Calculated properties

compound	case	theory	remark	areal density of contacts from the film's N to the electrode's Ru [per nm²]	shortest length of contacts from the film's N to the electrode's Ru [Å]	mean length of contacts from the film's N to the electrode's Ru [Å]	areal density of contacts from the film's Al to the electrode's Ru [per nm²]	shortest length of contacts from the film's Al to the electrode's Ru [Å]	mean length of contacts from the film's Al to the electrode's Ru [Å]
(0001)-oriented wurtzite-type Al0.67Sc0.33N between Ru(0001) electrodes at zero bias	8 cation planes thick, ordered alloy with zigzag chains of the rarer cation, hcp Ru strained to fit the film, abrupt single-domain model, with 1/3 N added for each outermost cation at its top interface, polarized toward the top interface, at the interface that the polarization points away from	r²SCAN+rVV10	not checked against measurements	16.9	2.06	2.28	13.3	2.68	2.91